At the RPBE//rev-vdW-DF2 level, CCHCHCHC* → CCHCCHC* + H* on Ru(0001) shows an ETS − EIS, with the adsorbed reactant as initial state of 1.28 eV. At the RPBE//rev-vdW-DF2 level, the loss of one H atom from adsorbed N2H4 to the Mo(110) surface, leaving NH2NH* and H*, at a chlorine precoverage of 8.9 atoms per nm² (slab area 1.12 × 10⁻¹⁴ cm² per cell) (remark: the layer rearranges into a higher form than its reference, and a lower one may exist; the barrier may be too high, as the path starts above the reactants' lowest state; the reactant is unbound in this method, so this means little) shows an ETS − EIS, with the adsorbed reactant as initial state of 1.22 eV.